Crystal & Case & Method & Remark & Binding energy of one atom to the rest of the adsorbed cluster, relative to an isolated adatom (positive if bound) [eV] \\
\hline
a 6-atom Nb cluster on α-cristobalite SiO2(101) with 4.9 single silanols per nm² & lowest form found, unreacted with the surface & rev-vdW-DF2 & the same calculation in r2SCAN+rVV10 missed its lab check; may include a change of the surface itself; rests on an intact structure that is metastable against reacting with the surface & 4.68 \\
Mn6 cluster adsorbed on monolayer MoSe2 & lowest form found, unreacted with the surface & r²SCAN+rVV10 & this method missed its lab check; rests on an intact structure that is metastable against reacting with the surface; the program warned about an electronic state; its magnetic state differs between methods & 1.32 \\